Within DFT (PBEsol), As₂FeAlSe₆ (R3m) (remark: doubtful) is found to have a degree of spin polarisation around E_F of -21.83 % and a maximum site-projected spin moment of 2.378 μB.

Within DFT (PBE), Li4CSe6O (P31m) is found to have a ΔE_f of -0.39 eV per atom.

Within DFT (LDA), AuSi₂N₃ (Cmc2₁) is found to have a computed band gap of 1.75 eV.

Within DFT (r2SCAN), Ge₂Bi₂SeTe₄ (Cm) (biaxially strained by +3% in the (001) plane, cell otherwise fixed) is found to have a harmonic average of the effective mass of holes over crystal directions of 0.178 m0.

Na2CO3 (P63/mmc) was studied in DFT (r2SCAN) (remark: doubtful), where its harmonic average of the effective mass of holes over crystal directions equals 2.004 m0.

InGa3Se4 (P3m1) was studied in PBE+rVV10L, where its conduction-band effective mass equals 0.08 m0.

Th2Sb2SeS (P21/m) (at 3 GPa) was studied in DFT (PBEsol), where its V/N equals 24.2 Å3/atom.

AlIn₃N₄ (Cm) ((001) in-plane biaxial strain of +0.75%) was studied in PET-OMAD-S (machine-learned potential), where its V/N equals 14.2 Å3/atom.